Calculated properties

bare Ru(0001), intact adsorbed benzaldehyde, coverage 0.99 per nm²
functional: r2SCAN on r2SCAN+rVV10 geometries
work function (WF) of the surface with the adsorbed species: 4.16 eV

Mo(110) with one threefold-site O atom per two top-layer Mo atoms (2×1 periodicity), intact adsorbed EtSH, 0.89 nm⁻² coverage
functional: r2SCAN on r2SCAN+rVV10 geometries
remark: at best metastable, as a reacted form is lower
work function (WF) of the surface with the adsorbed species: 4.01 eV